Simulation summary

formula, case, functional, remark, out-of-plane polar cation-anion offset in cation plane 7 [Å], out-of-plane polar cation-anion offset in cation plane 8 [Å]
Ir(111)/w-Zn0.67Mg0.33O(0001)/Ir(111) capacitor in short circuit, "8 cation planes thick, ordered alloy with zigzag chains of the rarer cation, fcc Ir strained to fit the film, abrupt single-domain model, planes counted from the interface that the polarization points away from", r2SCAN+rVV10, not checked against measurements, 0.63, 0.70